{"compound": "tetragonal CoFe4 (1 1 0)", "space_group": "I4/m", "system": "4.5 Å film", "method": "MEAM (force field)", "specific surface energy [J/m2]": 2.5}
{"compound": "Al6Te2SSe3", "system": "sheet", "method": "rSCAN", "remark": "doubtful", "conduction band minimum below the vacuum level [eV]": 3.7}
{"compound": "monoclinic Al6As4SbP", "space_group": "Cm", "method": "PET-OMat-S (machine-learned potential)", "modulus of rigidity (Hill average) [GPa]": 38.17, "E_VRH [GPa]": 95.87, "highest Γ-point phonon frequency of the simulation cell [1/cm]": 389.3, "alloy formation enthalpy from the Imm2 parent compounds Al3As2Sb and Al3As2P [meV/atom]": 9.435}
{"compound": "orthorhombic NiLaSi2", "space_group": "Cmcm", "method": "LDA", "density of states N(E) averaged over approximately EF ± 0.2 eV [states/eV per atom]": 0.443}